First-principles data

harmonic transition-state theory on r²SCAN+rVV10//rev-vdW-DF2 predicts that the reaction Co(iPr-amd)* + O* → Co(CH3CH(CH2)NC(CH3)NCH(CH3)CH3)* + OH* on Co(0001) (iPr-amd: N,N'-diisopropylacetamidinate) (remark: the same calculation in rev-vdW-DF2 missed its lab check on barriers; its magnetic state may differ from rev-vdW-DF2's) has a log10(k_f/s⁻¹) at 200 °C, per site at unit coverages of 0.6, a log10(k_f/s⁻¹) at 300 °C, per site at unit coverages of 2.6, a log10(k_f/s⁻¹) at 400 °C, per site at unit coverages of 4.1 and a log10 of the reverse reaction rate per site in s⁻¹ at unit coverages and 300 °C of 1.8.
rev-vdW-DF2//r²SCAN+rVV10 gives an inhibitor layer of butanal (bound by butanal → C4H7O* + ½ H2) on clean molybdenum (110) surface (in-plane cell area 1.54 nm²) (remark: r2SCAN+rVV10 missed its lab check on layers' densities and losses) a maximum coverage before sites run out or added molecules gain over 1.9 eV less than the first of 5.2 molecules per nm².
ωB97X-D3(BJ) predicts that gaseous CoF3⁻ (quartet, anion of: cobalt trifluoride) has a centre-to-ligand Co–F distance of 1.851 Å, a narrowest F–Co–F angle of 115 ° and a largest ∠F–Co–F of 123 °.
DD-PBE0 on HSE06 geometries gives Mn replacing Ga in wurtzite gallium nitride (defect charge 0, total spin 2, approximate point group C3v) a summed spin population Σρ(Ga) of 0.11 electrons, a summed spin population Σρ(Mn) of 3.75 electrons and a summed spin population Σρ(N) of 0.14 electrons.
r²SCAN+rVV10 on rescaled r²SCAN geometries gives O trapped at a vacancy of Ti in titanium aluminide (TiAl) (P4/mmm, no. 123) (remark: not checked against measurements; run without spin, though r2SCAN would give the crystal moments) a log10 of the vacancy-to-host-atom ratio at which half of the oxygen is trapped at 100 °C of -7.8, a log10 of the vacancy-to-host-atom ratio at which half of the oxygen is trapped at 400 °C of -4.7 and a log10 of the vacancy-to-host-atom ratio at which half of the oxygen is trapped at 800 °C of -3.3.
RPBE predicts that hafnia (HfO₂) (P2₁/c, no. 14) (baddeleyite cell with a < b < c and β = 100°, tensile strain along [001] under uniaxial-stress conditions) (remark: not checked against measurements; the crystal gives way abruptly) has a nominal tensile strain at the stress maximum of 5.6 %.
r²SCAN gives La3AlC (Pm-3m) a cell parameter a of 5.220 Å.
ωB97M-V//ωB97X-D3(BJ) predicts that the dissociation of SbOCl₂⁻ into SbOCl and Cl⁻ in the gas phase (remark: not checked against measurements) has a dissociation energy (T = 0 K) of 2.26 eV.
r²SCAN with spin–orbit coupling gives Ni₅Ga₃ (Cmmm, no. 65) (structure optimized with r2SCAN, axes chosen so that b > a > c) a ρ₀λ product along a (constant mean free path approximation) of 11.1 ×10⁻¹⁶ Ω m², a ρλ along the b axis at constant λ of 16.5 ×10⁻¹⁶ Ω m², a c-axis ρ₀λ figure of merit in the constant-mean-free-path approximation of 12.6 ×10⁻¹⁶ Ω m² and a resistivity scaling figure of merit ρλ (constant-λ approximation, from orientation-averaged σ) of 13.0 ×10⁻¹⁶ Ω m².
r²SCAN+rVV10//rev-vdW-DF2 predicts that the reaction CoH(PF3)* → Co(PF3)* + H* on Co/Si-terminated CoSi(100) (remark: this method puts whole depositions too far uphill; the energy of spin polarization is rev-vdW-DF2's; the slab's lower magnetic state isn't used) has a Δ_rE for separately adsorbed species of 0.43 eV.
rev-vdW-DF2 predicts that solid Sc(C5HMe4)2(BH4) (C5HMe4 has SMILES Cc1c(C)c(C)[cH-]c1C) (molecular crystal, space group P21/c, 4 formula units per primitive cell) has a density ρ of 1.184 g/cm^3 and a length of the unique-axis lattice vector of 11.112 Å.
PBEsol on HSE06 geometries gives the complex formed by B replacing Si and B replacing Si in 4H-silicon carbide (P6₃mc, no. 186) (4H polytype, charge -1, spin 1/2, on the hexagonal site of Si and the hexagonal site of Si, about C1 symmetry, nucleus: Si with 4 C at 1.87 to 1.90 Å, 1.87 Å from the atom with the most spin, mean of 2 alike) (remark: the isotropic part lacks core polarization) a ²⁹Si isotropic hyperfine coupling constant of 19.9 MHz and a ²⁹Si anisotropic hyperfine parameter b (with A∥ = a + 2b) of 0.41 MHz.
B2GP-PLYP-D3(BJ)//ωB97X-D3(BJ) predicts that the gas-phase dissociative ionization e⁻ + AlMe2Cl → AlMe2 + Cl⁺ + 2 e⁻ (remark: not checked against measurements) has a thermochemical threshold at 0 K of 18.11 eV.
ωB97M-V//r²SCAN+rVV10 gives the reaction Hf(MeCp)2Me(OMe) → Hf(MeCp)2(OMe)* + Me* (opening one of the surface's Si-O bonds; Hf(MeCp)2Me(OMe) = methoxo(methyl)bis(methylcyclopentadienyl)hafnium) on a-SiO₂ (4.1 Si-CH₃/nm²) (in-plane cell area 1.45 nm²) (remark: r2SCAN+rVV10 missed its lab check on barriers; a lower path may exist; may include the release of crowding strain; one patch of a glass that a learned potential made; the slab may have a lower form) a reaction barrier from the adsorbed state of 1.97 eV and an E_TS relative to the separated reactants of 1.14 eV.
r²SCAN with HSE06 band edges predicts that Sn on Si's site in α-Si3N4 (P31c) (on the 6c site with 4 N neighbours at a mean 1.74 Å, with the pure elements as reservoirs) (remark: not converged with the cell's size; not checked against measurements) has an energy of defect formation with the Fermi level at the gap centre of 4.36 eV and a thermodynamically stable charge state at E_F = E_VBM + E_g/2 of 0.00 e.
r²SCAN+rVV10 predicts that P21/c-phase ZrO₂ with 3.12% of cation sites Gd, 3.12% of cation sites Sc and 1.56% of O sites vacant to compensate charge (unstressed, disorder represented by a single Zr₃₀GdScO₆₃ quasirandom cell) (remark: not checked against measurements) has a shortest axis of the pseudocubic unit cell of 5.145 Å, a pseudocubic lattice parameter b_pc, with a_pc ≤ b_pc ≤ c_pc of 5.238 Å and a largest pseudocubic lattice parameter of 5.292 Å.